Simulation summary

O vacancy adjacent to the Si(001)/SiO2 interface in model 3, 5.7 Å into the amorphous SiO2 from interface 1, total charge 0, reaction: Si-Si + a free H atom → Si• + H-Si, or a bridge of H
functional: RPBE
remark: one path at one site in one model; the start is hardly a minimum; not checked against measurements
forward barrier height: 0.03 eV
energy of the final state relative to the initial state: -1.23 eV